First-principles data

* amorphous-phase In2O3, In atom (neighbours O at 2.14, 2.20, 2.20, 2.34 and 2.41 Å; H at 1.79 Å; nearest metal In at 3.18 Å; 1.79 Å from the defect) at an O vacancy holding two H (charge 0; as two H on metals; the missing O was bonded to 3 In; nearest metals In at 2.2 Å, In at 2.3 Å, In at 2.4 Å, In at 3.2 Å and In at 3.2 Å): r2SCAN (remark: such values missed their lab check, which had only other elements; a learned potential made the glass) ¹¹⁵In NMR quadrupolar coupling parameter C_Q -360 MHz, quadrupolar asymmetry parameter ηQ 0.86
* reactant complex of the gas-phase ligand exchange Ti(CH3)2Cp2 + AlCl3 → Ti(CH3)2CpCl + AlCpCl2, spin multiplicity 1: ωB97X-D3(BJ) length of the Ti–C bond that is cleaved in the reaction 2.34 Å, Mayer bond order of the reaction's scissile Ti–C bond 2.12, length of the Al–Cl bond that is cleaved in the reaction 2.13 Å, Mayer bond order of the reaction's scissile Al–Cl bond 1.10, Ti–Cl separation for the bond created by the reaction 5.00 Å, Mayer bond order (MBO) of the Ti–Cl bond created during the reaction 0.00
* indium gallium oxide (amorphous, 1 In per 5 Ga), O atom (neighbours Ga at 1.88 Å (which has 4 O), Ga at 1.98 Å (6 O), Ga at 2.00 Å (5 O), Ga at 2.30 Å (5 O)), no defects, quench #1, broadening = 1 eV, energy calibrated to expt. ZnO peak: LAK with a full core hole on r²SCAN geometries (remark: such values missed their lab check; a learned potential made the glass) oxygen K-edge XAS onset (0.25 Mb cross-section threshold) 532.87 eV, centre of gravity of the oxygen K-edge X-ray absorption spectrum over 528–548 eV 538.51 eV, photon energy of the 1st of 3 absorption maxima at the oxygen K edge 535.3 eV, energy of the 2nd of 3 peaks in the O K-edge XANES 537.7 eV, photon energy at the 3rd of 3 O K-edge absorption maxima 539.7 eV
* indium zinc oxide (amorphous, 1 In per 2 Zn), O atom (neighbours Zn at 1.98 Å (which has 4 O), Zn at 1.99 Å (4 O), Zn at 2.02 Å (4 O), In at 2.15 Å (5 O)), no defects, quench #4, broadening = 1 eV, energy calibrated to expt. ZnO peak: LAK with a full core hole on r²SCAN geometries (remark: such values missed their lab check; a learned potential made the glass) oxygen K-edge XAS onset (0.25 Mb cross-section threshold) 531.83 eV, centre of gravity of the oxygen K-edge X-ray absorption spectrum over 528–548 eV 538.06 eV, photon energy at the only peak of the oxygen K-edge X-ray absorption spectrum 535.6 eV
* AlN (P63mc), interstitial Mg at the perfect basal screw dislocation, Burgers vector 1/3⟨11-20⟩, line along ⟨11-20⟩, core structure: shuffle set, in the middle of a six-membered ring, one defect per 12.4 Å of line: HSE06 on r²SCAN geometries (remark: not checked against measurements) ground-state charge of the core-segregated defect with EF at the middle of the band gap 1 e, lowest-formation-energy charge state in the bulk crystal, EF at midgap 2 e, Fermi level above the bulk VBM at which the defect at the core changes between charge states +2 and +1 2.30 eV, Fermi level above the bulk VBM at which the defect at the core changes between charge states +1 and 0 2.93 eV, Fermi level above the bulk VBM at which the defect at the core changes between charge states 0 and -1 4.95 eV, Fermi level above the bulk VBM at which the defect at the core changes between charge states -1 and -2 5.11 eV
* (101) α-cristobalite SiO2 bearing 4.9 CH3 groups bonded to Si per nm², etch step (*O)3Si(CH3) + HF(g) + HF(g) → (*O)2SiF(CH3) + *OH + HF(g) (HF breaking the Si-O back bond, with a second HF as the proton's relay), 1.63 nm² slab model: HSE06-D3(BJ)//r²SCAN+rVV10 (remark: not checked against measurements; a better way to the gas may need less) desorption energy E_des of the volatile product 0.16 eV
* indium zinc oxide (amorphous, 2 In per 1 Zn), In atom (bonded to 5 O and 1 H; to 6 O without the defect; 2.16 Å from the defect) at an O vacancy holding two H (charge 0; as two H on metals; the missing O was bonded to 4 In; nearest metals In at 2.1 Å, In at 2.3 Å, In at 2.4 Å, In at 2.8 Å and Zn at 3.7 Å): r2SCAN (remark: not checked against measurements; a learned potential made the glass; with the core hole its sign may differ) initial-state contribution to the In 1s binding energy shift from the average over In atoms in the defect-free film 0.34 eV, initial-state In 1s core-level binding energy shift relative to the same atom in the defect-free structure 0.23 eV
* one boron atom introduced into the amorphous Ti60Ni40 structure, averaged over structural models, excluding tunneling: r²SCAN + harmonic transition-state theory (remark: not checked against measurements; a site's energy may be too low, if the glass itself settled; a most stable site has a host atom moved to another place, and a lower one may have been missed; the chain of hops may not join up in DFT; a learned potential made the glass; may be off by several orders of magnitude) log10 diff. coeff. (m²/s) at 25 °C -35.9, log10 diff. coeff. (m²/s) at 100 °C -30.0, log10 diff. coeff. (m²/s) at 400 °C -19.5